Q: What does r2SCAN meta-GGA give for Ca8AlSn2 (Immm)?
A: The interband contribution to ε_2 at 3 eV is 9.6 and the interband contribution to ε_2 at 5 eV is 4.3.

Task: estimate the r2SCAN+rVV10 result for Bi2Ca4N (I4/mmm, no. 139).
Answer: interband contribution to ε_2 at 3 eV 3.5 and interband contribution to ε_2 at 5 eV 8.6

Task: estimate the r2SCAN meta-GGA result for Mo3TaZr2 (R-3m, no. 166).
Answer: interband contribution to ε_2 at 3 eV 20 and interband contribution to ε_2 at 5 eV 13

Q: What does r2SCAN meta-GGA give for Sn3Zn2Ba3 (Cmcm, no. 63)?
A: The interband contribution to ε_2 at 0.5 eV is 11, the interband contribution to ε_2 at 0.75 eV is 13, the interband contribution to ε_2 at 1 eV is 19, the interband contribution to ε_2 at 1.25 eV is 18, the interband contribution to ε_2 at 1.5 eV is 16 and the interband contribution to ε_2 at 2 eV is 17.

Task: estimate the r2SCAN meta-GGA result for CoFeTi2 (P4/mmm, no. 123).
Answer: interband contribution to ε_2 at 3 eV 23 and interband contribution to ε_2 at 5 eV 10

Q: What does r2SCAN meta-GGA give for Al2PdMn (P4/mmm, no. 123)?
A: The interband contribution to ε_2 at 0.5 eV is 11, the interband contribution to ε_2 at 0.75 eV is 6.2, the interband contribution to ε_2 at 1 eV is 9.0, the interband contribution to ε_2 at 1.25 eV is 14, the interband contribution to ε_2 at 1.5 eV is 11 and the interband contribution to ε_2 at 2 eV is 8.0.

Q: What does r2SCAN meta-GGA give for RuSi (Immm)?
A: The interband contribution to ε_2 at 3 eV is 15 and the interband contribution to ε_2 at 5 eV is 10.

Task: estimate the r2SCAN meta-GGA result for ordered YGa0.5Al1.5 (Pmm2, no. 25).
Answer: interband contribution to ε_2 at 3 eV 16 and interband contribution to ε_2 at 5 eV 7.2

Task: estimate the r2SCAN meta-GGA result for CaNi4Cu (P-6m2).
Answer: interband contribution to ε_2 at 3 eV 11 and interband contribution to ε_2 at 5 eV 5.0

Q: What does r2SCAN meta-GGA give for ordered MoAs0.5P0.5 (Imm2, no. 44)?
A: The interband contribution to ε_2 at 0.5 eV is 39, the interband contribution to ε_2 at 0.75 eV is 25, the interband contribution to ε_2 at 1 eV is 20, the interband contribution to ε_2 at 1.25 eV is 16, the interband contribution to ε_2 at 1.5 eV is 16 and the interband contribution to ε_2 at 2 eV is 23.

Task: estimate the r2SCAN meta-GGA result for TiAl2Sr3O9 (P-3m1, no. 164).
Answer: interband contribution to ε_2 at 0.5 eV 16, interband contribution to ε_2 at 0.75 eV 3.9, interband contribution to ε_2 at 1 eV 1.1, interband contribution to ε_2 at 1.25 eV 0.33, interband contribution to ε_2 at 1.5 eV 0.34 and interband contribution to ε_2 at 2 eV 0.71

Q: What does r2SCAN meta-GGA give for Y6As5F (C2/m, no. 12)?
A: The interband contribution to ε_2 at 0.5 eV is 16, the interband contribution to ε_2 at 0.75 eV is 7.5, the interband contribution to ε_2 at 1 eV is 4.2, the interband contribution to ε_2 at 1.25 eV is 2.7, the interband contribution to ε_2 at 1.5 eV is 2.2 and the interband contribution to ε_2 at 2 eV is 3.9.

Task: estimate the r2SCAN meta-GGA result for Al4Ga3Ba2Ge (P-4m2, no. 115).
Answer: interband contribution to ε_2 at 3 eV 18 and interband contribution to ε_2 at 5 eV 5.4

Q: What does r2SCAN meta-GGA give for PtPdV6 (Pm-3, no. 200)?
A: The interband contribution to ε_2 at 0.5 eV is 123, the interband contribution to ε_2 at 0.75 eV is 72, the interband contribution to ε_2 at 1 eV is 56, the interband contribution to ε_2 at 1.25 eV is 53, the interband contribution to ε_2 at 1.5 eV is 53 and the interband contribution to ε_2 at 2 eV is 36.

Q: What does r2SCAN meta-GGA give for SnPtY (P-62m, no. 189)?
A: The interband contribution to ε_2 at 3 eV is 18 and the interband contribution to ε_2 at 5 eV is 8.7.

Task: estimate the r2SCAN meta-GGA result for Zn16CuHf2 (R3m, no. 160).
Answer: interband contribution to ε_2 at 0.5 eV 66, interband contribution to ε_2 at 0.75 eV 57, interband contribution to ε_2 at 1 eV 40, interband contribution to ε_2 at 1.25 eV 29, interband contribution to ε_2 at 1.5 eV 24 and interband contribution to ε_2 at 2 eV 27